Computed values

Formula & Symmetry & System & Functional & Result \\
\hline
trigonal Pb3Ge13 & No. 156 & at a pressure of 1 GPa & GGA-PBE & relative volume change -2.013 % \\
orthorhombic Nb2Ru4CuAl3 & No. 38 & +1.6% equibiaxial strain in (010) & r2SCAN meta-GGA & strain component in the direction normal to (010) -1.456 % \\